Calculated properties

Within GGA-PBEsol, Ag2ZnSnS4 in I-42m is found to have an E$_{onset}$ (α = 10 μm⁻¹) of 1.794 eV, a reflectance R at λ = 589 nm of 24.88 %, a n(589 nm) of 2.820, an extinction coefficient k at 589 nm of 0.651, a n(193 nm) of 2.139 and an extinction coefficient k at 193 nm of 1.843.
Within r²SCAN, Sc6TeO12 in R-3 (at 8 GPa) is found to have an E$_{onset}$ (α = 10 μm⁻¹) of 5.345 eV, a reflectance R at λ = 589 nm of 12.95 %, a n(589 nm) of 2.124, an extinction coefficient k at 589 nm of 0.000, a n(193 nm) of 2.783 and an extinction coefficient k at 193 nm of 0.820.
Cu$_2$SO$_3$ in #14 (+1.6% (010) biaxial strain) was studied in GGA-PBEsol, where its E$_{onset}$ (α = 10 μm⁻¹) equals 2.356 eV, its reflectance R at λ = 589 nm equals 23.72 %, its n(589 nm) equals 2.865, its extinction coefficient k at 589 nm equals 0.291, its n(193 nm) equals 1.869 and its extinction coefficient k at 193 nm equals 0.854.
Within mBJ, Mg$_2$BeTe$_3$ in #36 is found to have an E$_{onset}$ (α = 10 μm⁻¹) of 4.064 eV, a reflectance R at λ = 589 nm of 18.01 %, a n(589 nm) of 2.475, an extinction coefficient k at 589 nm of 0.000 and an extinction coefficient k at 193 nm of 2.427.
Within HLE17, Zn$_4$RhY in #216 is found to have an E$_{onset}$ (α = 10 μm⁻¹) of 0.797 eV, a reflectance R at λ = 589 nm of 59.83 %, a n(589 nm) of 2.508, an extinction coefficient k at 589 nm of 3.559, a n(193 nm) of 0.872 and an extinction coefficient k at 193 nm of 2.260.
Within EV93, monoclinic ordered Ba0.5Ca0.5Al2O4 in #6 (-2.25% (100) biaxial strain) is found to have an E$_{onset}$ (α = 10 μm⁻¹) of 6.000 eV, a reflectance R at λ = 589 nm of 8.856 %, a n(589 nm) of 1.847, an extinction coefficient k at 589 nm of 0.000, a n(193 nm) of 2.227 and an extinction coefficient k at 193 nm of 0.234.
VSc$_2$AsO$_8$ in #38 (+2.25% (001) biaxial strain) was studied in evGW0@r2SCAN, where its E$_{onset}$ (α = 10 μm⁻¹) equals 6.707 eV, its reflectance R at λ = 589 nm equals 8.803 %, its n(589 nm) equals 1.844, its extinction coefficient k at 589 nm equals 0.000, its n(193 nm) equals 2.397 and its extinction coefficient k at 193 nm equals 0.054.
Within GGA-PBEsol, BiAlO$_3$ in #12 (+2% (001) biaxial strain) is found to have an E$_{onset}$ (α = 10 μm⁻¹) of 3.204 eV, a reflectance R at λ = 589 nm of 19.56 %, a n(589 nm) of 2.586, an extinction coefficient k at 589 nm of 0.000, a n(193 nm) of 1.948 and an extinction coefficient k at 193 nm of 1.584.
Within HSE, LiYO$_2$ in #194 is found to have an E$_{onset}$ (α = 10 μm⁻¹) of 5.850 eV, a reflectance R at λ = 589 nm of 7.244 %, a n(589 nm) of 1.736, an extinction coefficient k at 589 nm of 0.000, a n(193 nm) of 2.135 and an extinction coefficient k at 193 nm of 0.500.
Within B3PW91, ZnMoO4 in P2/c is found to have an E$_{onset}$ (α = 10 μm⁻¹) of 4.566 eV, a reflectance R at λ = 589 nm of 16.70 %, a n(589 nm) of 2.382, an extinction coefficient k at 589 nm of 0.000, a n(193 nm) of 2.077 and an extinction coefficient k at 193 nm of 1.694.
β-PbO in #57 (uniaxial strain ∥ [010]: +2%) was studied in AK13, where its E$_{onset}$ (α = 10 μm⁻¹) equals 3.539 eV, its reflectance R at λ = 589 nm equals 17.63 %, its n(589 nm) equals 2.447, its extinction coefficient k at 589 nm equals 0.000, its n(193 nm) equals 2.062 and its extinction coefficient k at 193 nm equals 1.468. Measurements on unstrained PbO (massicot, Pbcm) find a refractive index of 2.5.
Within HSE03, Ca2GeS3 in C2/c is found to have an E$_{onset}$ (α = 10 μm⁻¹) of 2.931 eV, a reflectance R at λ = 589 nm of 23.15 %, a n(589 nm) of 2.854, an extinction coefficient k at 589 nm of 0.000, a n(193 nm) of 1.411 and an extinction coefficient k at 193 nm of 1.832.